First-principles data

With r2SCAN, we obtain for Ba2CuCoN2 (Pbcm) an energy of formation of -0.49 eV per atom.
Calculations on rhombohedral Mn2Fe2Co (R3m) with r2SCAN yield an energy of formation of 0.03 eV per atom.
Calculations on Zr3Fe2CoO (Fd-3m) with r2SCAN yield an energy of formation of -0.95 eV per atom.
With r2SCAN, we obtain for VO (C2/m) (no spin) an energy of formation of -2.14 eV per atom. Measurements on VO (Fm-3m) find a formation enthalpy of -2.2116 eV/atom (298 K).
Calculations on Sc4Ti2O3N3 (P-3m1) with r2SCAN yield an energy of formation of -2.60 eV per atom.
With r2SCAN+rVV10, we obtain for CrSe (P4/nmm) an energy of formation of -0.53 eV per atom.
Calculations on hexagonal PI3 (P6_3) with r2SCAN yield an energy of formation of -0.08 eV per atom. In experiments on it, the formation enthalpy is -46 kJ/mol, or -0.119 eV/atom (298 K, relative to white phosphorus).
With r2SCAN+rVV10, we obtain for monoclinic Nb2Se5 (C2/m) an energy of formation of -0.88 eV per atom.
Calculations on trigonal Tl2SnS2 (P-3m1) with r2SCAN+rVV10 yield an energy of formation of -0.42 eV per atom.
With r2SCAN, we obtain for TaNbOs8 (Amm2) an energy of formation of -0.08 eV per atom.
With r2SCAN, we obtain for tetragonal SrCoN (P4_2/mmc) an energy of formation of -0.58 eV per atom.
Calculations on SrSc2TiS6 (P21/c) with r2SCAN yield an energy of formation of -1.97 eV per atom.
Calculations on tetragonal Ba2MoN2 (I4/mmm) with r2SCAN yield an energy of formation of -0.46 eV per atom.
With HSE06+D3, we obtain for monoclinic SOCl2 (P2_1/c) an energy of formation of -0.63 eV per atom.
With r2SCAN+rVV10, we obtain for monoclinic Ti3NbP5 (P2_1/m) an energy of formation of -0.99 eV per atom.
Calculations on TbInZrS5 (P21/c) with r2SCAN yield an energy of formation of -1.64 eV per atom.
With r2SCAN, we obtain for orthorhombic Mn3B2N (Cmmm) an energy of formation of -0.47 eV per atom.
Calculations on tetragonal TiGe2O6 (P4_2/mnm) with r2SCAN+U yield an energy of formation of -2.35 eV per atom.
Calculations on tetragonal Ba(O2)Cl (P-4m2) with r2SCAN yield an energy of formation of -1.80 eV per atom.
With r2SCAN+rVV10, we obtain for MgCN2 (Pnnm) an energy of formation of -0.74 eV per atom. Experimentally, MgCN2 (R-3m) has a formation enthalpy of -252.3 kJ/mol.
Calculations on monoclinic Ta6C5 (C2/m) with r2SCAN yield an energy of formation of -0.72 eV per atom.
With r2SCAN+rVV10, we obtain for RbCaScS3 (P21/m) an energy of formation of -2.14 eV per atom.
With r2SCAN, we obtain for monoclinic ScRh3O6 (Pc) (spin-unpolarized) an energy of formation of -1.61 eV per atom.
Calculations on cubic TiMn2Rh (Fm-3m) with r2SCAN yield an energy of formation of -0.27 eV per atom.
With r2SCAN, we obtain for orthorhombic BeH2 (Pnma) an energy of formation of -0.06 eV per atom. As measured, BeH2 (phase not stated) has a formation enthalpy of -4.6 kcal/mol, or -0.0665 eV/atom (298.15 K).
With r2SCAN+U+rVV10, we obtain for orthorhombic TiSbO2 (C222_1) an energy of formation of -2.42 eV per atom.
Calculations on orthorhombic AuSiNS (Pbca) with r2SCAN+rVV10 yield an energy of formation of -0.52 eV per atom.
With r2SCAN, we obtain for orthorhombic MgSc2S4 (Cmmm) an energy of formation of -1.94 eV per atom.
Calculations on monoclinic Ni3Mo8N12 (C2/m) with r2SCAN yield an energy of formation of -0.41 eV per atom.
With r2SCAN+rVV10, we obtain for trigonal Hf2CO2 (P-3m1) an energy of formation of -2.66 eV per atom.
With r2SCAN, we obtain for rhombohedral CaGaBr3 (R-3c) an energy of formation of -1.54 eV per atom.
With r2SCAN+rVV10, we obtain for monoclinic CsAlTe2 (C2/c) an energy of formation of -1.00 eV per atom.